Relaxed structures from a DFT study of Sc on Hf's site next to interstitial H in HfZrO4 (Pc)

They can include metastable forms and reference structures, such as a clean host or a free molecule. Learned potentials proposed many of the starting structures, and made any amorphous part.

A periodic cell (HHf23O96ScZr24), relaxed in HSE06:
145
Lattice="-5.2731 -10.1022 5.0861 -5.25 5.0511 -10.1482 5.2808 -5.0511 -10.1641" pbc="T T T"
Zr -0.136 -1.188 -17.767
O -1.375 -4.858 -16.49
O -1.405 0.174 -16.493
O -0.688 -2.195 -15.954
Hf -2.438 -6.227 -15.23
Hf 0.198 -3.884 -15.227
Hf -2.414 -1.202 -15.221
O -1.185 -4.879 -13.966
O -3.821 -0.198 -13.971
O -1.178 0.177 -13.961
O -3.81 -5.273 -13.929
O -4.558 -7.938 -13.402
O -1.909 -7.245 -13.415
O -4.544 -2.874 -13.374
O 0.719 -2.872 -13.422
O -1.901 -2.184 -13.418
Zr -2.781 -8.92 -12.685
Zr -5.414 -6.241 -12.672
Zr -0.15 -6.23 -12.682
Zr -2.798 -3.86 -12.687
Zr 2.495 -3.861 -12.694
Zr -0.137 -1.181 -12.688
Zr -2.78 1.171 -12.688
O -4.04 -10.286 -11.408
O -1.406 -9.919 -11.413
O -4.04 -5.239 -11.391
O 1.231 -5.226 -11.421
O -1.41 -4.866 -11.423
O 3.863 -4.872 -11.424
O -4.037 -0.185 -11.41
O -1.405 0.186 -11.417
O -3.342 -7.91 -10.865
O -5.984 -7.252 -10.862
O -0.712 -7.228 -10.855
O -3.339 -2.862 -10.854
O 1.923 -2.845 -10.89
O -0.709 -2.178 -10.877
O -3.344 2.19 -10.88
O -5.98 -2.191 -10.847
Hf 0.184 -8.925 -10.152
Hf -2.461 -6.219 -10.153
Hf 2.828 -6.232 -10.157
Hf 0.192 -3.851 -10.177
Hf -2.446 -11.283 -10.147
Hf -5.078 -8.927 -10.14
Hf -5.08 -3.875 -10.131
Hf -2.449 -1.173 -10.147
Hf -5.083 1.172 -10.141
O -3.823 -10.287 -8.881
O -1.195 -9.916 -8.89
O -3.822 -5.229 -8.863
O 1.431 -5.226 -8.899
O -6.457 -4.879 -8.869
O 4.069 -4.881 -8.894
O -1.202 -4.843 -8.915
O -3.824 -0.177 -8.881
O -6.458 0.176 -8.876
O -1.186 0.182 -8.89
O -1.918 -12.285 -8.351
O 0.707 -7.9 -8.358
O 3.341 -7.234 -8.351
O -4.549 -7.922 -8.337
O -7.19 -7.24 -8.33
O -1.91 -7.216 -8.312
O -4.562 -2.871 -8.327
O 0.703 -2.876 -8.35
O -7.196 -2.178 -8.326
O -1.929 -2.172 -8.336
O -4.555 2.179 -8.342
Zr -0.146 -6.184 -7.72
Zr -0.145 -11.271 -7.598
Zr -2.773 -8.931 -7.611
Zr 2.462 -8.907 -7.577
Zr -5.419 -6.24 -7.598
Zr -8.053 -3.864 -7.587
Zr -2.792 -3.854 -7.594
Zr 2.482 -3.864 -7.608
Zr -5.422 -1.175 -7.605
Zr -0.149 -1.182 -7.615
Zr -2.783 1.183 -7.603
O -1.412 -9.933 -6.352
O -1.428 -4.906 -6.351
O -4.041 -10.267 -6.334
O 1.275 -10.348 -6.345
O 1.18 -5.263 -6.34
O -9.315 -5.241 -6.322
O -4.064 -5.226 -6.314
O -6.683 -4.875 -6.324
O -4.035 -0.19 -6.332
O -1.405 0.181 -6.338
O -0.713 -12.299 -5.794
O -3.297 -7.899 -5.791
O 1.912 -7.906 -5.794
O -5.971 -7.245 -5.787
O -8.604 -2.886 -5.761
O -3.351 -2.864 -5.783
O 1.911 -2.87 -5.803
O -5.986 -2.19 -5.797
O -0.726 -2.202 -5.811
O -3.348 2.189 -5.798
O -0.637 -7.219 -5.72
H 0.125 -6.743 -5.365
Hf 0.179 -13.978 -5.067
Hf -2.44 -11.264 -5.069
Hf -5.08 -8.924 -5.063
Hf -7.722 -6.234 -5.061
Hf -5.107 -3.86 -5.056
Hf 0.171 -3.864 -5.07
Hf -2.454 -1.173 -5.071
Sc 0.23 -9.081 -5.011
Hf -2.517 -6.19 -5.038
O -3.836 -10.282 -3.803
O -1.216 -9.958 -3.784
O -9.098 -5.24 -3.793
O -3.841 -5.214 -3.79
O -6.466 -4.881 -3.795
O -1.198 -4.886 -3.817
O -3.827 -0.177 -3.803
O -1.195 0.173 -3.809
O -1.935 -12.306 -3.264
O -4.556 -7.914 -3.272
O -7.196 -7.237 -3.257
O -4.567 -2.865 -3.255
O 0.701 -2.875 -3.277
O -1.926 -2.185 -3.271
O -1.949 -7.221 -3.248
Zr -2.778 -8.924 -2.53
Zr -0.164 -6.262 -2.51
Zr -5.43 -6.241 -2.515
Zr -2.789 -3.855 -2.514
Zr -0.155 -1.183 -2.531
O -4.049 -10.291 -1.252
O -4.055 -5.233 -1.251
O -1.425 -4.867 -1.253
O -1.419 -9.921 -1.243
O -3.359 -7.91 -0.714
O -5.992 -7.247 -0.717
O -3.364 -2.851 -0.726
O -0.731 -2.199 -0.727
Hf -2.462 -11.282 0.016
Hf -5.087 -8.923 0.017
Hf -2.471 -6.222 0.02
O -3.838 -10.282 1.28
O -3.848 -5.21 1.277
O -4.571 -7.919 1.823

A periodic cell (HHf23O96ScZr24, charge -1, net moment 1 μB), relaxed in HSE06:
145
Lattice="-5.2731 -10.1022 5.0861 -5.25 5.0511 -10.1482 5.2808 -5.0511 -10.1641" pbc="T T T"
Zr -0.136 -1.192 -17.764
O -1.366 -4.857 -16.493
O -1.407 0.175 -16.489
O -0.685 -2.185 -15.946
Hf -2.433 -6.226 -15.232
Hf 0.199 -3.878 -15.23
Hf -2.436 -1.202 -15.221
O -1.186 -4.873 -13.969
O -3.784 -0.129 -13.969
O -1.165 0.183 -13.958
O -3.809 -5.297 -13.933
O -4.559 -7.941 -13.397
O -1.907 -7.241 -13.415
O -4.519 -2.91 -13.378
O 0.722 -2.864 -13.425
O -1.903 -2.168 -13.411
Zr -2.782 -8.915 -12.684
Zr -5.413 -6.234 -12.675
Zr -0.151 -6.222 -12.683
Zr -2.811 -3.852 -12.691
Zr 2.497 -3.859 -12.694
Zr -0.134 -1.175 -12.69
Zr -2.766 1.191 -12.674
O -4.037 -10.283 -11.406
O -1.404 -9.917 -11.416
O -4.041 -5.238 -11.391
O 1.234 -5.223 -11.424
O -1.402 -4.865 -11.417
O 3.866 -4.857 -11.417
O -4.004 -0.176 -11.416
O -1.386 0.197 -11.413
O -3.339 -7.906 -10.868
O -5.985 -7.254 -10.864
O -0.709 -7.232 -10.865
O 1.924 -2.843 -10.891
O -6 -2.215 -10.864
O -0.706 -2.176 -10.877
O -3.343 2.201 -10.869
O -3.33 -2.865 -10.843
Hf 0.193 -8.924 -10.153
Hf -2.453 -6.216 -10.152
Hf 2.834 -6.228 -10.156
Hf 0.19 -3.854 -10.173
Hf -2.45 -1.166 -10.157
Hf -5.078 1.161 -10.156
Hf -2.443 -11.277 -10.146
Hf -5.078 -8.926 -10.14
Hf -5.081 -3.857 -10.141
O -3.814 -10.278 -8.877
O -1.188 -9.915 -8.893
O -3.813 -5.229 -8.861
O 1.439 -5.223 -8.901
O -6.452 -4.87 -8.873
O 4.075 -4.879 -8.889
O -1.193 -4.847 -8.902
O -3.823 -0.178 -8.881
O -6.45 0.176 -8.874
O -1.189 0.182 -8.886
O 0.715 -7.91 -8.36
O 0.703 -2.872 -8.353
O -1.917 -12.281 -8.35
O -4.55 -7.915 -8.341
O -7.184 -7.223 -8.332
O -1.908 -7.22 -8.33
O 3.344 -7.23 -8.347
O -4.556 -2.871 -8.323
O -7.189 -2.175 -8.324
O -1.929 -2.171 -8.334
O -4.556 2.174 -8.335
Zr -0.133 -6.203 -7.693
Zr -0.143 -11.267 -7.601
Zr -2.769 -8.919 -7.602
Zr 2.47 -8.913 -7.587
Zr -5.41 -6.23 -7.602
Zr -8.049 -3.86 -7.592
Zr -2.782 -3.858 -7.592
Zr 2.482 -3.863 -7.605
Zr -5.414 -1.174 -7.604
Zr -0.152 -1.185 -7.607
Zr -2.782 1.184 -7.606
O 1.282 -10.351 -6.351
O -1.417 -9.948 -6.36
O -4.039 -10.264 -6.331
O 1.199 -5.26 -6.347
O -9.309 -5.235 -6.322
O -4.058 -5.214 -6.32
O -6.678 -4.867 -6.327
O -1.41 -4.918 -6.339
O -4.031 -0.186 -6.333
O -1.405 0.184 -6.335
O -0.706 -12.297 -5.791
O -3.327 -7.882 -5.802
O 1.937 -7.92 -5.805
O -0.665 -7.289 -5.81
O -5.977 -7.238 -5.79
O -8.598 -2.886 -5.758
O -3.346 -2.86 -5.777
O 1.903 -2.859 -5.812
O -5.981 -2.187 -5.797
O -0.727 -2.206 -5.8
O -3.345 2.194 -5.798
Hf 0.18 -13.976 -5.066
Hf -2.439 -11.262 -5.069
Hf -5.079 -8.919 -5.063
H -0.146 -6.755 -5.148
Hf -7.722 -6.223 -5.062
Hf -5.104 -3.862 -5.059
Hf 0.169 -3.895 -5.06
Hf -2.448 -1.173 -5.06
Sc 0.251 -9.074 -5.013
Hf -2.504 -6.189 -5.02
O -3.834 -10.278 -3.804
O -1.213 -9.952 -3.791
O -9.1 -5.24 -3.79
O -3.877 -5.226 -3.794
O -6.477 -4.87 -3.797
O -1.303 -4.711 -3.78
O -3.834 -0.163 -3.808
O -1.193 0.195 -3.809
O -1.932 -12.304 -3.266
O -4.568 -7.919 -3.264
O -7.197 -7.231 -3.257
O -1.975 -7.209 -3.273
O -4.57 -2.856 -3.262
O 0.701 -2.851 -3.27
O -1.956 -2.117 -3.226
Zr -0.172 -6.217 -2.596
Zr -2.775 -8.916 -2.531
Zr -5.43 -6.235 -2.521
Zr -2.799 -3.846 -2.518
Zr -0.16 -1.179 -2.53
O -4.052 -10.284 -1.254
O -1.424 -9.929 -1.25
O -4.049 -5.227 -1.258
O -1.414 -4.853 -1.244
O -3.365 -7.903 -0.718
O -5.991 -7.24 -0.714
O -3.361 -2.844 -0.705
O -0.719 -2.189 -0.714
Hf -2.465 -11.282 0.012
Hf -5.085 -8.917 0.014
Hf -2.446 -6.226 0.004
O -3.834 -10.271 1.275
O -3.842 -5.218 1.27
O -4.568 -7.917 1.827
